Computed values

formula & symmetry & method & remark & K_0 [GPa] & experimental value \\
\hline
ordered InAs0.6Sb0.4 & R3m & MACE-MPA-0+D3(BJ) (machine-learned potential) & - & 49 & - \\
ordered Sn0.5Ge0.3Si0.2 & R3m & GFN1-xTB (tight binding) & - & 53 & - \\
rock-salt CdS & Fm-3m & r²SCAN & - & 82 & CdS (P63mc): bulk modulus 59 GPa \\
ordered Mg0.25Cd0.5Zn0.25Te0.75S0.25 & P1 & PET-OMat-S (machine-learned potential) & - & 40 & - \\
MoGeSi & I4mm & PET-OMat-S (machine-learned potential) & - & 175 & - \\
Cs2SiAsP & Ima2 & MACE-MPA-0 (machine-learned potential) & - & 23 & - \\
LaSiGeNbO8 & I-4m2 & r²SCAN & - & 174 & - \\
Mo2WO9 & P-3m1 & PET-OMAD-S (machine-learned potential) & - & 221 & - \\
VTaC2 & P4/mmm & GGA-PBE & - & 309 & - \\
HfZr2S4Se2 & Cm & PBE+D3(BJ) & - & 38 & - \\
ordered InSe0.5S0.5 & Pmn2_1 & PET-OMat-S (machine-learned potential) & doubtful: it relaxed to a cell whose proportions differ from the given one's by over 8% & 18 & - \\
Nb2V2CN3 & Imm2 & MACE-MPA-0 (machine-learned potential) & - & 309 & - \\